- Ba2Pt3Ga (Pmm2): PET-OMat-S (machine-learned potential) frequency of the lowest Γ-point optical mode (negative values denote imaginary frequencies) 51.58 cm⁻¹
- Cu3Au-type PtCu3, biaxial ε_∥ = +2.4%, (001) plane: PBEsol+SOC frequency of the lowest Γ-point optical mode (negative values denote imaginary frequencies) 130.2 cm⁻¹
- SrHgSi (P63/mmc, No. 194), +2.4% strain along the [0001] axis, no transverse cell relaxation: PBEsol frequency of the lowest Γ-point optical mode (negative values denote imaginary frequencies) 45.42 cm⁻¹
- CoB (Cmcm): PBEsol frequency of the lowest Γ-point optical mode (negative values denote imaginary frequencies) 202.7 cm⁻¹
- Ba2RuZnO6 (Fm-3m), -2% uniaxial strain along [111]: CHGNet 0.3.0 (machine-learned potential) (remark: not the ground state) frequency of the lowest Γ-point optical mode (negative values denote imaginary frequencies) -62.28 cm⁻¹
- InGaS2 (R3m, No. 160): r2SCAN+D3(BJ) frequency of the lowest Γ-point optical mode (negative values denote imaginary frequencies) 21.56 cm⁻¹
- Nb5Pt (Cmmm, No. 65): HSE06 frequency of the lowest Γ-point optical mode (negative values denote imaginary frequencies) 88.48 cm⁻¹
- 4H-Ge, uniaxial strain ∥ [11-20]: -2.4%: PBEsol frequency of the lowest Γ-point optical mode (negative values denote imaginary frequencies) 45.67 cm⁻¹